r²SCAN shifted to the HSE06 gap run on CsMgGaF6 [Imma] finished: refractive index at long wavelengths = 1.44, electronic permittivity = 2.08, refractive index at 589 nm = 1.45, birefringence at long wavelengths = 0.002, birefringence at 589 nm = 0.002, Abbe number = 100
r²SCAN with spin–orbit coupling run on CsRb2Cd2Cl7 [I4/mmm] finished: valence spin splitting = 0.00 meV, valence spin splitting coefficient α = 0.00 eV Å, conduction spin splitting = 0.00 meV, conduction spin splitting coefficient α = 0.00 eV Å
r²SCAN shifted to the HSE06 gap run on Ba3Rh2MoO9 [P63/mmc] finished: refractive index at 589 nm (across c) = 2.93, refractive index at 589 nm (along c) = 3.07
r²SCAN+U run on MnHfTaO6 [P42nm] finished: electron density of states mass = 14 m_e, effective density of conduction states at 300 K = 1.4e+21 per cm³, distance to the next conduction band of its spin = 0.00 eV, hole mass = 4.7 m_e, hole density of states mass = 9.6 m_e, effective density of valence states at 300 K = 7.5e+20 per cm³
r2SCAN run on Y5GaSe4 [I4/m] finished: states at the Fermi level per eV per atom of its element (Y 4d) = 0.49, states at the Fermi level per eV per atom of its element (Ga 4s) = 0.003, states at the Fermi level per eV per atom of its element (Ga 4p) = 0.21, states at the Fermi level per eV per atom of its element (Se 4p) = 0.057
r²SCAN+rVV10 run on Tl3Mn2VTe6 [C2/m] finished: net magnetic moment = 0.9 μB per atom
r²SCAN+rVV10 run on CsInS2 [C2/c] finished: energy above hull = 0.0 meV/atom, cohesive energy = 3.61 eV/atom, density = 4.11 g/cm³
r2SCAN run on LiVTeO6 [P-31c] finished: quadrupole coupling size (V) = 1.94 MHz, highest NQR line (V) = 0.415 MHz, field gradient Vzz (Te) = 2.21 ×10²¹ V/m², field gradient's asymmetry (Te) = 0.00, field gradient Vzz (O) = 7.93 ×10²¹ V/m², field gradient's asymmetry (O) = 0.43